Computed values

KNa2Cu3Te3 (space group P-6m2) by r2SCAN => ρ_calc 4.78 g cm⁻³, decomposition energy ΔE_d (compound minus competing phases) 22 meV/atom, E_coh per atom 3.02 eV/atom
monoclinic Ge1 Se3 Th1 Y2 (space group No. 9) by r2SCAN+rVV10 => ρ_calc 7.11 g cm⁻³, decomposition energy ΔE_d (compound minus competing phases) 97 meV/atom, E_coh per atom 5.65 eV/atom
Ba2TiReO6 (space group P63mc) by r2SCAN => ρ_calc 7.25 g cm⁻³, decomposition energy ΔE_d (compound minus competing phases) 42 meV/atom, E_coh per atom 6.17 eV/atom
rhombohedral Ba2 Mg2 Sb2 Se1 (space group No. 166) by PBE => ρ_calc 4.50 g cm⁻³, E_coh per atom 3.27 eV/atom